First-principles data

At the TPSS level, the V_Sn⁰ defect (site 1 of 6) in ordered Sn₀.₃₇₅Ge₀.₅₆₂₅Si₀.₀₆₂₅ (space group Cm) (32-atom cell, from the pure elements) (remark: doubtful: it includes the strain energy of another functional's geometry) shows a defect formation enthalpy ΔH_f of 0.57 eV.
At the DFT-LDA level, Ga₆Al₁₅Si₂P₁₉ (space group Cm) (close pair) (remark: doubtful: it includes the strain energy of another functional's geometry) shows a pair binding energy (negative = bound) of -0.634 eV.
At the GGA-PBEsol level, the (110) surface of tantalum tin oxide Ta₂SnO₆ (space group C2/m) (10.6 Å film) (remark: doubtful: the cells may differ in a second way, such as a distortion that only some of them made, so their differences needn't come from the stated change) shows a surface energy σ of 0.59 J/m².
According to HSE, the Re_Mo defect in V-W-Mo compound V₃W₃Mo (space group P1̄) (1 in 4) (remark: doubtful: it includes the strain energy of another functional's geometry) has an energy of substitution of -0.88 eV.
At the PET-OMat-S (machine-learned potential) level, Na4InRh3Se8 (space group R-3m) shows an average volume per atom of 22.0 Å³ per atom.
According to HSE, the Co_Al defect (site 1 of 2) in scandium aluminum oxide Sc₉Al₃O₂ (space group P3̄m1) (11.1% Co) has a net spin magnetisation per cell of 9.701 μ_B and a maximum local spin moment of 2.080 μ_B.
At the B3LYP level, the Sb_Ge defect in clinopyroxene manganese metagermanate (1 in 8) (remark: not the ground state) shows a calculated energy gap between occupied and unoccupied states of 1.771 eV, a net spin magnetisation per cell of 39 μ_B and a maximum local spin moment of 4.370 μ_B.
According to r²SCAN, Pb substituting for Mo in Mo3Ni (space group Pm-3n) (1 in 24) has an energy of substitution of 2.08 eV.
At the HSE level, ScIn4N5 (space group Cm) shows a calculated largest energy gap near the Fermi level of 1.419 eV and a calculated energy gap between occupied and unoccupied states of 1.419 eV.
According to r²SCAN, the Ta_Ti defect in A15 Ti₃Ir (1 in 24) has an energy of substitution of 0.06 eV.
At the WC level, the V_Cl⁰ defect in a sheet of calcium manganese chloride CaMnCl₆ (32-atom cell) shows an ionisation energy of 6.64 eV.
According to MACE-MPA-0 (machine-learned potential), the Hf_V defect in zirconium vanadium germanide ZrVGe (space group I4/mmm) (1 in 10) has an energy of substitution of -0.07 eV.
According to HSE, the (100) surface of RbLi2F3 (space group Immm) (3.8 Å film) has a calculated minimum direct energy gap of 7.457 eV.
At the r²SCAN level, the (110) surface of AuNiSb (space group F-43m) (4.2 Å film) shows a surface energy σ of 0.96 J/m².
According to GGA-PBEsol, the (112̄0) surface of titanium gallium carbide Ti₆GaC (space group R3̄) (3.9 Å film) has a vacuum work function of 3.59 eV.
At the GAM level, AgZn2BO4 (space group I222) shows a calculated electronic band gap of 1.00 eV.